## HF-covered Si(110):H (one H atop each top-layer Si atom, 2.4 adsorbed HF per nm²), A = 1.25 nm² per surface cell
r2SCAN+rVV10 results
remark: a rebuilt layer, which a real surface needn't reach; from a provisional projection
⟨ICOHP⟩ of H–Si bonds, added H bound to 1 Si: -6.17 eV
mean H-Si bond order (ICOBI) for added H bonded to 1 Si: 0.93

## surface formed by adsorbing 21.3 H per nm² on clean NiSi(010) (Miller indices in the Pnma cell whose shortest axis is b), A = 1.13 nm² per surface cell
r2SCAN+rVV10 results
remark: a rebuilt layer, which a real surface needn't reach; from a provisional projection; the starting surface has a lower form
⟨ICOHP⟩ of H–Si bonds, added H bound to 1 Si: -6.03 eV
mean H-Si bond order (ICOBI) for added H bonded to 1 Si: 0.87